compound & symmetry & case & theory & remark & result & lab value \\
\hline
Li2PtS2 & No. 36 & - & TASK & - & effective mass of electrons 0.70 m_0 & - \\
Cu2RhAl3 & Cmmm & - & HSE06 & - & calculated electronic band gap 0.0 eV & - \\
WTaTiC3 & P-6 & - & PET-OMat-S (machine-learned potential) & without LO-TO splitting & highest optical phonon frequency at Γ 649 cm^-1 & - \\
2H-copper(I) aluminate & - & uniaxial [1-100] strain of -4.5%, laterally clamped & rigid-ion Morse (force field) & - & strain energy -5.462 meV atom⁻¹; σ (uniaxial, tension positive) -10.36 GPa & - \\
CsRbLiInH6 & P3m1 & -0.8% biaxial strain in the (0001) plane & PBEsol & - & static εr 10 & - \\
VCrC & No. 156 & in the HfCrC lattice & r²SCAN & - & calculated electronic band gap 0.0 eV & - \\
CaAuZn2Ge & No. 107 & - & OFR2 & - & calculated electronic band gap 0.0 eV & - \\
BaS & P63/mmc & - & GW (G0W0@HSE06) & - & calculated electronic band gap 3.6 eV & BaS (rock salt, Fm-3m): band gap = 3.78 eV (indirect) \\
AgInAu2Sn2 & R3m & - & MACE-MPA-0 (machine-learned potential) & - & formation enthalpy -0.2 eV/atom & - \\
V4Se3S5 & No. 8 & - & rVV10 & - & wavenumber of the lowest-lying optical phonon at the Brillouin zone centre (negative if imaginary) 98.47 cm^-1 & - \\
CdSiF6 & No. 148 & - & SG4 & - & wavenumber of the lowest-lying optical phonon at the Brillouin zone centre (negative if imaginary) 102.0 cm^-1; direction-averaged optical dielectric constant 2.134; static refractive index n(0) averaged over directions 1.461; birefringence (ne − no) 0.007 & - \\
KNaYScS4 & No. 10 & - & r²SCAN & doubtful & effective mass of electrons 0.72 m_0 & - \\
RbLiWO4 & I-4 & - & r²SCAN & - & static εr 5 & - \\
BaCdCu2Zn & No. 22 & - & HSE06 & - & calculated electronic band gap 0.0 eV & - \\
MgCd7Te8 & No. 156 & - & DSH & - & calculated minimum direct band gap 2.129 eV & - \\
VTiCN & No. 160 & 5 GPa & HISS & without LO-TO splitting & highest optical phonon frequency at Γ 773 cm^-1 & - \\